Task: estimate the ωB97M-V/SMD//B3LYP-D4 result for the second transition state in the aqueous cleavage of the Si-B bond of Si(OH)3-BH3⁻ (a cluster model of boron-doped silicon) by OH⁻ (3 further explicit waters, etchant at 1 mol/L, dissociative path; at this point: Si-O forms) (remark: continuum solvation is poor at so high a charge).
Answer: Si-B Wiberg bond order (bond to the leaving group) 0.10, intrinsic atomic orbital charge on the central Si 1.79 e, intrinsic atomic orbital charge on the leaving B -0.43 e and Si-O Wiberg bond order (forming bond) 0.15